Simulation summary

r2SCAN+rVV10 predicts that AgGe3SbTe5 [R3m] has a formation energy of -0.05 eV per atom. r²SCAN predicts that CoVP2 [P6_3/mmc, No. 194] has a formation energy of -0.65 eV per atom. r2SCANh gives BiBa3P [P-6m2, No. 187] a formation energy of -1.04 eV per atom. r²SCAN gives LiHg(BF4)F2 [P1] a formation energy of -2.61 eV per atom. r²SCAN gives Ho2ZnTiO6 [P21/c] a formation energy of -3.33 eV per atom. r²SCAN gives AuCa2LiP2 [Pnma, No. 62] a formation energy of -1.07 eV per atom. r2SCAN+rVV10 predicts that Bi5Ba6Sb4 [Immm, No. 71] has a formation energy of -1.00 eV per atom. r2SCAN+rVV10 gives K2SnH2S3 [P1] a formation energy of -0.78 eV per atom. r2SCAN+rVV10 predicts that Hg2AsF3 [R-3m, No. 166] has a formation energy of -1.40 eV per atom. r2SCAN+rVV10 gives olivine-type SnCa2S4 a formation energy of -1.62 eV per atom. r2SCAN+rVV10 gives CuCsS [Cmcm, No. 63] a formation energy of -0.84 eV per atom. r²SCAN gives Bi2YO4I [P4/mmm, No. 123] a formation energy of -2.09 eV per atom. r²SCAN predicts that PdLiH2 [R-3m, No. 166] has a formation energy of -0.26 eV per atom. r²SCAN predicts that SnCl3 [R-3, No. 148] has a formation energy of -1.09 eV per atom. r²SCAN predicts that AlLiNa [Imma, No. 74] has a formation energy of 0.00 eV per atom. HSE06+D3 predicts that In2LaI5 [Amm2, No. 38] has a formation energy of -1.08 eV per atom. r2SCAN+rVV10 gives BiO4I [P2_1/c, No. 14] a formation energy of -0.85 eV per atom. r²SCAN predicts that YScCo4Si2B2 [P4/mmm] has a formation energy of -0.59 eV per atom. r²SCAN gives Ca3ScB3O9 [Ama2, No. 40] a formation energy of -3.11 eV per atom. r²SCAN predicts that cotunnite-type PbF2 has a formation energy of -2.56 eV per atom. When it is measured, the formation enthalpy is -664 kJ/mol, or -2.294 eV/atom (orthorhombic). r2SCAN+rVV10 predicts that schiavinatoite (NbBO4) has a formation energy of -2.86 eV per atom. r²SCAN gives ordered Ba0.5Sr0.5In2P2 [P-3m1, No. 164] a formation energy of -0.78 eV per atom. r²SCAN predicts that BiSrO2Br [Cmcm, No. 63] has a formation energy of -2.14 eV per atom. r2SCAN+rVV10 gives NaLiBe2F6 [C2/c] a formation energy of -3.40 eV per atom. r²SCAN gives RuMgSb [P4/nmm, No. 129] a formation energy of -0.36 eV per atom. r²SCAN gives Cs2Na3C2N7 [Fmm2, No. 42] a formation energy of -0.41 eV per atom. r2SCAN+rVV10 gives Bi2Rb2S3F2 [C2/m, No. 12] a formation energy of -1.57 eV per atom. HSE gives Sn2ZnSrO6 [R3, No. 146] a formation energy of -1.85 eV per atom. vdW-DF-cx predicts that BiCsO2 [C2/c, No. 15] has a formation energy of -1.43 eV per atom. r2SCAN+rVV10 gives BiCs2Br5 [Pnma, No. 62] a formation energy of -1.49 eV per atom. r2SCAN+rVV10 predicts that LaNi2P2 [I4/mmm] has a formation energy of -1.07 eV per atom. r²SCAN predicts that ZnBeSc2 [Fm-3m, No. 225] has a formation energy of -0.22 eV per atom.